When neutral lead on the selenium site in tetragonal Li$_2$PbGeSe$_4$ (No. 121) (pure-element reservoirs, 32-atom supercell) is calculated with r2SCAN (remark: doubtful: it includes the strain energy of another functional's geometry), the energy of formation is 2.72 eV.

We ran PET-OMat-S (machine-learned potential) on a neutral selenium vacancy (site 4 of 4) in monoclinic Hf$_3$TaS$_4$Se$_4$ (No. 8) (pure-element reservoirs, 24-atom supercell) (remark: doubtful: it includes the strain energy of another functional's geometry) and found that its energy of formation is 3.06 eV.

We ran BEEF-vdW on neutral nickel on the cobalt site in monoclinic CoNi$_2$Cu$_5$ (No. 6) (pure-element reservoirs, 32-atom supercell) (remark: doubtful: it includes the strain energy of another functional's geometry) and found that its energy of formation is -0.25 eV.

When a neutral boron vacancy in tetragonal AgBGeO$_4$ (No. 82) (pure-element reservoirs, 28-atom supercell) is calculated with PBEsol, the energy of formation is 7.07 eV.

We ran r2SCAN on a neutral strontium vacancy in rhombohedral BaSrTe$_2$ (No. 160) (pure-element reservoirs, 28-atom supercell) and found that its energy of formation is 6.51 eV.

When a neutral nitrogen vacancy (site 1 of 2) in monoclinic Al$_5$N$_4$As (No. 8) (pure-element reservoirs, 30-atom supercell) is calculated with SevenNet-0 (machine-learned potential), the energy of formation is 4.18 eV.

When a neutral germanium vacancy (site 3 of 3) in monoclinic IrGe$_2$ (No. 12) (supercell of 36 atoms, under germanium-rich conditions) is calculated with r2SCAN, the energy of formation is 1.82 eV.

We ran r2SCAN on neutral germanium on the magnesium site (site 2 of 3) in tetragonal Sr$_2$Mg$_4$InGe$_3$ (No. 115) (pure-element reservoirs, 30-atom supercell) and found that its energy of formation is 1.27 eV.

When neutral interstitial hydrogen in rhombohedral MgIn$_2$HfO$_6$ (No. 146) (pure-element reservoirs, 40-atom supercell) is calculated with PET-OMat-S (machine-learned potential), the energy of formation is 0.54 eV.

When a neutral Ca vacancy (12-fold site) in Ca3Ga4Al2 (C2/m) (27-atom cell, from the pure elements) is calculated with HSE06 (remark: doubtful: it includes the strain energy of another functional's geometry), the energy of formation is 2.63 eV.

We ran PET-OMAD-S (machine-learned potential) on a neutral aluminum vacancy in orthorhombic AlB$_2$P$_3$ (No. 25) (pure-element reservoirs, 48-atom supercell) and found that its energy of formation is 1.88 eV.

When a neutral Au vacancy (next to 12 Au) in PtAu7 (Fm-3m) (32-atom cell, Pt-rich) is calculated with optB88-vdW (remark: doubtful: it includes the strain energy of another functional's geometry), the energy of formation is 0.32 eV.

We ran HSE06 on a neutral niobium vacancy in tetragonal NbWGe$_2$Si$_2$ (No. 99) (pure-element reservoirs, 24-atom supercell) (remark: doubtful: it includes the strain energy of another functional's geometry) and found that its energy of formation is 4.60 eV.

When a neutral sulfur vacancy (site 7 of 10) in monoclinic TaMo$_4$S$_{10}$ (No. 8) (pure-element reservoirs, 30-atom supercell) is calculated with rev-vdW-DF2 (remark: doubtful: it includes the strain energy of another functional's geometry), the energy of formation is 3.34 eV.

We ran MS1 on neutral lead on the selenium site (site 2 of 2) in tetragonal Pb$_4$Se$_3$Te (No. 139) (pure-element reservoirs, 40-atom supercell) (remark: doubtful: it includes the strain energy of another functional's geometry) and found that its energy of formation is 2.34 eV.

We ran HSE06 on a neutral aluminum vacancy in tetragonal Sr$_2$FeAlO$_6$ (No. 123) (pure-element reservoirs, 40-atom supercell) (remark: doubtful: it includes the strain energy of another functional's geometry) and found that its energy of formation is 12.96 eV.